We ran PBEsol ΔSCF on r²SCAN+rVV10 geometries on a surface As atom (bonded to H, 2 Ga and In; 0.6 Å below the adsorbate-free surface's top heavy atom) beside reacted HCl (split into Cl (on In) and H (on As)) on bare In0.5Ga0.5As(110) surface (θ = 0.69 nm⁻²) (remark: its lab check passed, but had no case like this; the alloy is an ordered stand-in; other products may be lower) and found that its arsenic 3d5/2 core-electron binding energy shift (ΔCEBE) from the same level in the substrate is 0.64 eV. We ran r²SCAN ΔSCF on r²SCAN+rVV10 geometries on a surface As atom (bonded to 3 In, and to W of the adsorbate; 0.4 Å below the adsorbate-free surface's top heavy atom) beside the adsorbed product of the step WF6 → WF5* + F* on bare InAs(110) surface (θ = 0.64 nm⁻²) (remark: its lab check passed, but had no case like this; the product may have lower forms; less sure, as electrons probably drifted into a level that the hole pulls down) and found that its arsenic 3d5/2 core-electron binding energy shift (ΔCEBE) from the same level in the substrate is 0.30 eV and its final-state term of ΔEB(As 3d5/2) relative to the substrate peak is 0.20 eV. We ran HSE06 ΔSCF on r²SCAN+rVV10 geometries on a surface As atom (bonded to 3 Ga, and to Al of the adsorbate; 0.2 Å below the adsorbate-free surface's top heavy atom) beside intact adsorbed AlMe2Cl on bare GaAs(110) surface (θ = 0.74 nm⁻²) (remark: its lab check passed, but had no case like this) and found that its arsenic 3d5/2 core-electron binding energy shift (ΔCEBE) from the same level in the substrate is 0.20 eV.